According to OFR2, orthorhombic barium manganese oxide (BaMn3O4) [#65] has an electronic density of states near the Fermi level (within about 0.2 eV) of 0.330 states/eV per atom, a spin polarisation in the vicinity of the Fermi level of -57.59 % and a largest local spin magnetic moment μ_spin of 3.938 μB.
According to PBEsol, monoclinic Au-Ag compound AuAg5 [#12] (at 16 GPa) has an electronic density of states near the Fermi level (within about 0.2 eV) of 0.238 states/eV per atom.
At the r2SCAN level, monoclinic Pd-Au-Ga compound Pd3Au2Ga2 [#12] (uniaxial [001] strain of -2%) (remark: doubtful: the cells may differ in a second way, such as a distortion that only some of them made, so their differences needn't come from the stated change) shows an electronic density of states near the Fermi level (within about 0.2 eV) of 0.330 states/eV per atom, a strain energy per atom of -4.042 meV/atom and a σ (uniaxial, tension positive) of -0.477 GPa.
According to N12, rhombohedral Nb-Ru-Zn compound Nb3Ru4Zn [#166] has an electronic density of states near the Fermi level (within about 0.2 eV) of 0.617 states/eV per atom.